{"formula": "La2Rh3Ge", "sg": "P63/mmc", "case": "(10-10) surface, 14.6 Å film", "xc": "GGA-PBEsol", "electronic DOS in a window of about ±0.2 eV centered on the Fermi energy [states/eV per atom]": 0.677}
{"formula": "intermetallic Au3In4Bi3 (11-20) surface", "sg": "P3m1", "case": "6.7-Å-thick slab", "xc": "HSE12", "remark": "doubtful", "electronic DOS in a window of about ±0.2 eV centered on the Fermi energy [states/eV per atom]": 0.190}
{"formula": "S4 Se4 Sn3 Ta1", "sg": "Pm", "case": "sheet, 2 layers thick", "xc": "HISS", "remark": "doubtful", "electronic DOS in a window of about ±0.2 eV centered on the Fermi energy [states/eV per atom]": 0.177}
{"formula": "intermetallic LaAu2AgAl2 (10-10) surface", "sg": "P-3m1", "case": "11.5-Å-thick slab", "xc": "GGA-PBEsol", "electronic DOS in a window of about ±0.2 eV centered on the Fermi energy [states/eV per atom]": 0.603}